Simulation summary

Compound, Space group, Functional, Density [g/cm3], Decomposition energy (negative if stable) [meV/atom], Cohesive energy per atom [eV per atom], D(EF) [per eV per atom]
Ba4InPt11, #166, r2SCAN, 11.67, 37, 5.28, 0.47